Computed values

thermal Rh ALD on Rh(211) with (ethylcyclopentadienyl)(1,5-cyclooctadiene)rhodium(I) as the precursor and H₂O as the co-reactant, doses: 10 Pa for 2 s then 100 Pa for 10 s, with 5 s purges, cod: 1,5-cyclooctadiene
functional: a mean-field microkinetic model on rev-vdW-DF2 (worse than guessing on published processes)
remark: this model missed its lab check; every site acts as a step edge in the model; the precursor already loosens a ligand as it lands; the model has no sink for the precursor's carbon, so any that stays limits growth; rests on which adsorbates are assumed to crowd each other; the precursor may go on decomposing, so the real window may end far lower; the film may be impure
minimum ALD-window substrate temperature (50–400 °C scanned): 225 °C

thermal ALD of Ru on Ru(10-11) from Ru(cymene)(chd), then H2O, doses: 10 Pa for 2 s then 100 Pa for 10 s, with 5 s purges, chd: 1,3-cyclohexadiene, cymene: p-cymene
functional: a mean-field microkinetic model on optB88-vdW//rev-vdW-DF2 (worse than guessing on published processes)
remark: this model missed its lab check; the model has no sink for the precursor's carbon, so any that stays limits growth
minimum ALD-window substrate temperature (50–400 °C scanned): 250 °C

thermal ALD of Pt on Pt(111) from Pt(CH3)3Cp, then HI, then H2, doses: 10 Pa for 2 s then 100 Pa for 10 s then 100 Pa for 10 s, with 5 s purges
functional: a mean-field microkinetic model on r2SCAN+rVV10//rev-vdW-DF2 (worse than guessing on published processes)
remark: this model missed its lab check; the precursor already loosens a ligand as it lands; the model has no sink for the precursor's carbon, so any that stays limits growth; the window has gaps
minimum ALD-window substrate temperature (50–400 °C scanned): 125 °C